Calculated properties

[r2SCAN+rVV10] tetragonal RuO2(100)/rhombohedral Bi4Te3(10-14) interface: minimum interfacial distance = 2.14 angstrom, dipole potential step across the interface = 1.52 eV
[r2SCAN+rVV10] P-421c Pd4Se(100) on P-3c1 Mg4Ta2O9(0001): minimum interfacial distance = 2.15 angstrom, dipole potential step across the interface = 1.43 eV
[r2SCAN+rVV10] tetragonal NbRu(101)/tetragonal AgInTe2(110) interface: minimum interfacial distance = 2.63 angstrom, dipole potential step across the interface = 0.00 eV
[r2SCAN+rVV10] cubic Ta(110)/orthorhombic Mg2PN3(100) interface: minimum interfacial distance = 2.19 angstrom, dipole potential step across the interface = 3.19 eV
[r2SCAN+rVV10] cubic YZn(110)/tetragonal AgAlTe2(110) interface: minimum interfacial distance = 2.45 angstrom, dipole potential step across the interface = -0.58 eV
[r2SCAN+rVV10] orthorhombic NiSi(111)/hexagonal InGaO3(10-10) interface: minimum interfacial distance = 1.68 angstrom, dipole potential step across the interface = 0.35 eV
[r2SCAN+rVV10] orthorhombic CrB(010)/monoclinic ScNbO4(110) interface: minimum interfacial distance = 1.86 angstrom, dipole potential step across the interface = -0.42 eV
[r2SCAN+rVV10] cubic YPt2(100)/tetragonal Sr2ZnN2(001) interface: minimum interfacial distance = 2.05 angstrom, dipole potential step across the interface = 3.00 eV
[r2SCAN+rVV10] trigonal Ta2C(0001)/GaSe(0001) [P-6m2] interface: minimum interfacial distance = 2.57 angstrom, dipole potential step across the interface = 0.00 eV
[r2SCAN+rVV10] tetragonal MnGa(001)/cubic CaF2(111) interface: minimum interfacial distance = 2.18 angstrom
[r2SCAN+rVV10] hexagonal Ti(10-11)/tetragonal ZnSnAs2(110) interface: minimum interfacial distance = 2.48 angstrom, dipole potential step across the interface = -0.73 eV
[r2SCAN+rVV10] hexagonal Ho(10-10)/orthorhombic BaTiO3(100) interface: minimum interfacial distance = 2.29 angstrom, dipole potential step across the interface = -0.60 eV